First-principles data

amorphous La2O3, W on La's site, mean over sites
functional: HSE06
remark: this method missed its lab check; a learned potential made the glass; only 1 of 4 sites gave a value
vertical level above valence band (charge +1 to 0): 4.70 eV
vertical level below conduction band (charge +1 to 0): 0.12 eV
vertical level above valence band (charge 0 to -1): 4.94 eV
vertical level below conduction band (charge 0 to -1): -0.12 eV

amorphous hafnium-oxygen (33.3 at.% Hf and 66.7 at.% O), Mn_Hf center, site-averaged
functional: HSE06
remark: this method missed its lab check; a learned potential made the glass
vertical level above valence band (charge -1 to -2): 4.60 eV
vertical level below conduction band (charge -1 to -2): 1.02 eV
vertical level above valence band (charge -2 to -1): 1.21 eV
vertical level below conduction band (charge -2 to -1): 4.40 eV

amorphous silicon-nitrogen-oxygen (40 at.% Si, 40 at.% N and 20 at.% O), Se_N center, site-averaged
functional: HSE06
remark: this method missed its lab check in oxides; a learned potential made the glass; only 3 of 6 sites gave a value
vertical level above valence band (charge +2 to +1): 1.15 eV
vertical level below conduction band (charge +2 to +1): 3.65 eV
vertical level above valence band (charge 0 to +1): 0.43 eV
vertical level below conduction band (charge 0 to +1): 4.28 eV

amorphous tantalum-oxygen (28.6 at.% Ta and 71.4 at.% O), Be_Ta center, site-averaged
functional: HSE06
remark: this method missed its lab check; a learned potential made the glass
vertical level above valence band (charge -2 to -3): 3.45 eV
vertical level below conduction band (charge -2 to -3): 1.43 eV

amorphous aluminum-oxygen (40 at.% Al and 60 at.% O), C_O center, site-averaged
functional: HSE06
remark: this method missed its lab check; a learned potential made the glass; often inside a band
vertical level above valence band (charge +1 to 0): 5.61 eV
vertical level below conduction band (charge +1 to 0): -0.15 eV
vertical level above valence band (charge 0 to +1): 0.24 eV
vertical level below conduction band (charge 0 to +1): 5.22 eV
vertical level above valence band (charge -1 to -2): 5.90 eV
vertical level below conduction band (charge -1 to -2): -0.44 eV

a-Si3N4, Zr_Si center, site-averaged
functional: HSE06
remark: this method missed its lab check in oxides; a learned potential made the glass
vertical level above valence band (charge -1 to 0): 2.40 eV
vertical level below conduction band (charge -1 to 0): 1.85 eV